First-principles data

With r2SCAN+rVV10, we obtain for AgBi2GaO5 (P21) a ρ_calc of 8.38 g/cm3, an energy relative to the most stable decomposition products of 63 meV per atom and a cohesive energy (E_coh) of 4.17 eV per atom.
Calculations on YIn2N3 (Cmc21) with r2SCAN yield a ρ_calc of 6.09 g/cm3, an energy relative to the most stable decomposition products of 89 meV per atom and a cohesive energy (E_coh) of 4.51 eV per atom.
Calculations on Pd3Fe2Si (P4/mmm, tetragonal) with r2SCAN yield a formation enthalpy of -0.17 eV per atom.
Calculations on the (105) facet of MnCuRbSe2 (I-4m2, tetragonal) with r2SCAN yield an E_surf of 0.39 J m⁻².
Calculations on NbBiSbSe6 (P1, triclinic) with r2SCAN+rVV10 yield a formation enthalpy of -0.51 eV per atom.
With r2SCAN, we obtain for MgCo2Ge2 (I4/mmm) a formation enthalpy of -0.09 eV per atom.
Calculations on WAl2O5 (Pnnm, orthorhombic) with r2SCAN yield a calculated energy gap of 0.70 eV.
With r2SCAN+DMFT at 600 K with a fixed double counting, we obtain for RuFe3Ca2Ge4 (P1, triclinic) (double counting: fixed, bands: r2scan, kelvin: 600) a magnetic-ion contribution to the states at the poorer edge of the DMFT gap (0 if there is no gap or a wide band sets it) of 0.00 %.
Calculations on La2CuAlO6 (P21/c) with r2SCAN+U yield a ρ_calc of 6.61 g/cm3 and an energy relative to the most stable decomposition products of 76 meV per atom.
Calculations on NiCoSnS4 (Pnma) with r2SCAN+rVV10 yield a formation enthalpy of -0.42 eV per atom.
Calculations on the (112) facet of SnPdCoSc (P4/nmm, tetragonal) with r2SCAN yield a vacuum work function of 4.01 eV.
With r2SCAN, we obtain for AlInSrO4 (C2/c, monoclinic) a formation enthalpy of -2.75 eV per atom.
Calculations on the (201) facet of InBiO3 (Pnma, orthorhombic) with r2SCAN (remark: may be polar) yield an E_surf of 0.91 J m⁻².
Calculations on Yb2LaN3 (P6_3/mmc, hexagonal) with r2SCAN yield a cell volume per atom of 14.9 Å^3/atom.
Calculations on the (0001) facet of Sn2BaAs2 (R-3m, rhombohedral) with r2SCAN+rVV10 yield a VBM depth below vacuum of 4.11 eV.
Calculations on Ga2Zn2O5 (P2_1, monoclinic) with PET-MAD, harmonic, on a structure that the potential relaxed and DFT didn't yield a lowest Γ-point optical phonon frequency from a machine-learned potential (negative if imaginary) of 41 1/cm, a highest zone-centre mode wavenumber from an ML force field neglecting LO/TO splitting of 712 1/cm, a MLIP-predicted frequency of the softest cell-doubling mode (negative for an unstable mode) of 15 1/cm, a largest imaginary phonon frequency from a machine-learning potential (given as negative, 0 if none) of 0 1/cm, a phonon ω_max (MLIP) of 722 1/cm and an average vibrational frequency calculated with a machine-learned force field of 353 1/cm.
With HSE06, we obtain for Re5V5O24 (C2, monoclinic) a calculated energy gap of 1.12 eV.
With r2SCAN+U, we obtain for CoPdZrO6 (P-1) a cell volume per atom of 11.6 Å^3/atom.
With r2SCAN+rVV10, we obtain for the (0001) facet of HfLi2TeO6 (R3, rhombohedral) an E_surf of 0.42 J m⁻².
With r2SCAN+U, we obtain for V2ZrO6 (Pbcn, orthorhombic) a formation enthalpy of -2.91 eV per atom.
With r2SCAN+U, we obtain for Ru2O5 (C2/c, monoclinic) a bulk modulus of 166 GPa.
Calculations on Ti3Mg2 (P-3m1, trigonal) with r2SCAN yield a magnetic moment of 0.00 μ_B/atom.
Calculations on YCu3O3 (P2/c) with HSE06 yield a cell volume per atom of 14.0 Å^3/atom.
With r2SCAN, we obtain for BeZnMgO3 (Cc, monoclinic) a magnetic moment of 0.00 μ_B/atom.
Calculations on InAlBi2 (P2/m) with r2SCAN+rVV10 yield a ρ_calc of 6.93 g/cm3, an energy relative to the most stable decomposition products of 73 meV per atom, a cohesive energy (E_coh) of 2.82 eV per atom and an electronic DOS g(EF) of 0.02 per eV per atom.
With r2SCAN+U, we obtain for Fe6BaO10 (Fm-3, cubic) a cell volume per atom of 16.9 Å^3/atom.
Calculations on HfZnN2 (Pna2_1, orthorhombic) with r2SCAN yield a calculated energy gap of 2.94 eV.
With the learned potential PET-OMATPES, at its own relaxed structure and not DFT's, we obtain for NbCoBaN3 (Cmc2_1, orthorhombic) a mean atomic volume of the MLFF-optimized structure of 14.35 Å^3/atom, a MLIP formation energy (MLIP-relaxed structures) of -0.729 eV per atom and a machine-learned force field energy above the hull of competing phases at MLFF-optimised geometries of 117 meV per atom.
Calculations on Zn2NiSr3Sb4 (Cm, monoclinic) with r2SCAN yield a formation enthalpy of -0.71 eV per atom.
Calculations on MnBeF6 (Cc, monoclinic) with r2SCAN yield a cell volume per atom of 11.1 Å^3/atom.
With r2SCAN+rVV10, we obtain for MgBa2Se4 (C222, orthorhombic) a cell volume per atom of 29.9 Å^3/atom.
With r2SCAN+rVV10, we obtain for Se2Br (Pnma, orthorhombic) a formation enthalpy of -0.05 eV per atom.